Simulation summary

## BiIn₂Sc₅ (I4/mcm, no. 140)
r²SCAN results
quadrupole coupling size (Bi): 266 MHz
highest NQR line (Bi): 44.4 MHz

## Au₂La₄O (Cmce, no. 64)
r²SCAN results
plasma frequency: 2.34 eV
rms Fermi velocity: 2.49 ×10⁵ m/s
resistivity times mean free path: 25.1 ×10⁻¹⁶ Ω m²
lowest plasma frequency: 1.42 eV
highest plasma frequency: 2.84 eV
resistivity times mean free path along best axis: 17.5 ×10⁻¹⁶ Ω m²

## GaNaP₂Se₆ (P-31c, no. 163)
r²SCAN+rVV10 results
mean Bader basin volume (Na): 9.0 Å³
mean Bader basin volume (Ga): 12.9 Å³
mean Bader basin volume (P): 15.4 Å³
mean Bader basin volume (Se): 31.8 Å³

## F₄O₂Zn₂ (C2/m, no. 12)
r²SCAN+rVV10 results
quadrupole coupling size (O): 8.84 MHz
highest NQR line (O): 2.65 MHz

## C15H8F2O (Pmn21)
HSE06 results
computed band gap: 3.6 eV

## NbSbTi₃ (P-1, no. 2)
r²SCAN results
nearest neighbours (Ti–Nb): 2.65 Å
nearest neighbours (Ti–Ti): 2.77 Å
nearest neighbours (Ti–Sb): 2.86 Å

## O₁₄P₄RbRu₂ (P-1, no. 2), 99Ru Mössbauer spectrum
r²SCAN results
mean isomer shift against Ru metal: -0.52 mm/s

## Pd₂Y (P6/mmm, no. 191)
r²SCAN results
plasma frequency: 4.88 eV
rms Fermi velocity: 6.16 ×10⁵ m/s
resistivity times mean free path: 13.4 ×10⁻¹⁶ Ω m²
lowest plasma frequency: 4.14 eV
highest plasma frequency: 5.21 eV
resistivity times mean free path along best axis: 10.9 ×10⁻¹⁶ Ω m²

## Rb3HTe (Pm-3m)
r²SCAN+rVV10 results
computed least direct gap: 3.27 eV
computed band gap with spin-orbit coupling: 2.98 eV

## pyrochlore Cd₂O₇Re₂
r²SCAN results
wavelength (dip in reflectance): 560 nm
reflectance (dip in reflectance): 10 %

## C₁₃H₁₆O₄ (P2₁, no. 4)
r²SCAN+rVV10 results
distance to the next valence band: 0.00 eV

## Mg2ZnSeS2 (Cmc21)
r²SCAN results
electron density of states mass: 0.24 m_e
effective density of conduction states at 300 K: 2.9e+18 per cm³
distance to the next conduction band: 1.00 eV
hole mass: 1.7 m_e
hole density of states mass: 2.4 m_e
effective density of valence states at 300 K: 9.5e+19 per cm³

## AgErGe (P-62m, no. 189)
r²SCAN results
colour CIELAB (L*): 74
colour CIELAB (a*): 0.00
colour CIELAB (b*): -1
colour CIELAB (C*): 1

## Co₂In₄Y₅ (Pbam, no. 55)
r²SCAN results
electrons per atom (filled shells, In 5p): 2.3
band centre from the Fermi level (filled shells, In 5p): -2.07 eV

## CdCu₂GeS₂Te₂ (C2, no. 5)
r²SCAN results
bulk over shear modulus: 2.43
longitudinal sound speed: 4.19 km/s
transverse sound speed: 2.16 km/s
mean sound speed: 2.42 km/s
Debye temperature: 250 K
minimum lattice thermal conductivity: 0.57 W/(m K)

## K₂PuTe₆Th₂ (C2/m, no. 12)
r²SCAN+rVV10 results
electrons per atom (filled shells, K 3p): 6.0
band centre from the Fermi level (filled shells, K 3p): -15.29 eV
electrons per atom (filled shells, Th 6d): 2.4
electrons per atom (filled shells, Th 5f): 0.6
band centre from the Fermi level (filled shells, Th 5f): -2.62 eV
electrons per atom (filled shells, Pu 6d): 1.8